## rhombohedral NaRuO3 (R-3, #148)
r2SCAN meta-GGA results
bulk modulus B: 89 GPa

## trigonal PbCdTeO6 (P321, #150)
r2SCAN meta-GGA results
bulk modulus B: 139 GPa

## orthorhombic BaThS3 (Cmcm, #63)
r2SCAN meta-GGA results
bulk modulus B: 55 GPa

## tetragonal Na3Ba4SiO (I4/mcm, #140)
r2SCAN+rVV10 results
bulk modulus B: 13 GPa

## triclinic SrIn14TcO24 (P-1, #2)
r2SCAN meta-GGA results
bulk modulus B: 163 GPa

## orthorhombic Be2GaGe2N5 (C2221, #20)
r2SCAN meta-GGA results
bulk modulus B: 205 GPa

## triclinic K2FeGeSi2O9 (P-1, #2)
r2SCAN+U results
bulk modulus B: 91 GPa

## K2Mo6Se3S3 (P-3)
r2SCAN+rVV10 results
bulk modulus B: 42 GPa

## orthorhombic AgBeGaTe3 (P212121, #19)
r2SCAN+rVV10 results
bulk modulus B: 47 GPa

## monoclinic Na4Mg4CoBi3 (C2/m, #12)
r2SCAN meta-GGA results
bulk modulus B: 24 GPa

## KBiTe2 (R-3m)
r2SCAN+rVV10 results
bulk modulus B: 30 GPa

## cubic Ir5Al8 (Pm-3m, #221)
r2SCAN meta-GGA results
bulk modulus B: 180 GPa